Calculated properties

According to DFT-PBEsol, BaAuGe (P63/mmc) has a mean atomic volume of 27.2 A^3/atom.
According to r2SCAN+D3(BJ), LiZn2AlSe4 (I-4) has a calculated energy gap of 2.67 eV.
At the HISS level, VRh3 (R-3m) shows a calculated energy gap of 0.00 eV.
At the DFT-HSE06 level, La2PdZnO6 (R-3) shows a mean atomic volume of 12.3 A^3/atom.
At the r2SCAN+D3(BJ) level, PoGa2Te4 (I4/m) (remark: without LO-TO splitting) shows a maximum zone-center phonon frequency (no LO-TO splitting) of 236 cm-1.
At the DFT-r2SCAN level, Au3PS4 (I-42m) shows a formation energy of 0.01 eV atom⁻¹.
At the GLLB-SC level, AlN (F-43m) (+3% uniaxial strain along [001]) shows a calculated energy gap of 5.83 eV. When unstrained AlN (zincblende, F-43m) is measured, the band gap is 5.34 eV.
According to HSEsol, NiAl (P213) has a DOS near EF (about ±0.2 eV) of 0.235 states/eV per atom.
At the rVV10 level, Ba2SCl2 (P-3m1) (remark: doubtful) shows an orientationally averaged effective hole mass (harmonic average) of 3.240 m_e.
According to DFT-HSE06, ordered Si0.5Sn0.5 (P63mc) (+1% biaxial strain in the (0001) plane) has a calculated energy gap of 0.76 eV.
At the DFT-HSE06 level, Ca3ZnO4 (Cmmm) shows a calculated energy gap of 4.60 eV.
According to DFT-HSE06, KCu2SbSe4 (I-42m) has a polycrystalline shear modulus in the Voigt-Reuss-Hill approximation of 8.09 GPa, a Young's modulus (Voigt–Reuss–Hill average) of 22.59 GPa, an elastic modulus C11 of 55.43 GPa, an elastic modulus C12 of 45.52 GPa, an elastic modulus C13 of 31.88 GPa and an elastic modulus C33 of 32.35 GPa.
According to DFT-HSE06, Nb2Au3 (Immm) (remark: without LO-TO splitting) has a maximum zone-center phonon frequency (no LO-TO splitting) of 200 cm-1.
According to r2SCANh, ordered Cd0.4Zn0.6Se (R3m) has a calculated energy gap of 1.80 eV.
At the PET-MAD-S 1.6 (machine-learned potential) level, W2Ag2CuAl3 (P4mm) shows a formation energy of 0.26 eV atom⁻¹.
At the DFT-PBEsol level, La2Ni2Al (Immm) shows a DOS near EF (about ±0.2 eV) of 0.796 states/eV per atom, a polycrystalline shear modulus in the Voigt-Reuss-Hill approximation of 24.60 GPa, a Young's modulus (Voigt–Reuss–Hill average) of 66.98 GPa, a Poisson's ratio (Hill) of 0.361, a polycrystalline longitudinal elastic wave velocity vl of 4.022 km/s and a transverse sound velocity vt of the polycrystalline aggregate of 1.875 km/s.
According to r2SCAN+rVV10, LaRhGe (P4/nmm) has a DOS near EF (about ±0.2 eV) of 0.811 states/eV per atom.
According to optB88-vdW, YPd3Al2 (P6/mmm) has a mean atomic volume of 17.7 A^3/atom.
According to DFT-PBEsol, Ca4B2O6BrCl (P3m1) has a static dielectric constant ε0 of 15.0.
At the DFT-PBEsol level, cubic perovskite CsCdCl3 (remark: without LO-TO splitting) shows a maximum zone-center phonon frequency (no LO-TO splitting) of 235 cm-1.
According to HISS, Mg2Pb2SnS5 (R3m) (-1.2% uniaxial strain along [0001]) has a calculated energy gap of 1.00 eV.
At the r2SCAN+D3(BJ) level, Tl2O2ClI (Pmm2) (+3.6% biaxial strain in the (001) plane) (remark: without LO-TO splitting) shows a maximum zone-center phonon frequency (no LO-TO splitting) of 483 cm-1.
According to DFT-PBEsol, K2NaOBr (P4/mmm) (remark: without LO-TO splitting) has a maximum zone-center phonon frequency (no LO-TO splitting) of 410 cm-1.
According to DFT (LDA), Sn7C (Pmm2) (+1.5% uniaxial strain along [001]) has a lowest ω_opt(Γ) (< 0 if imaginary) of 39.13 cm-1.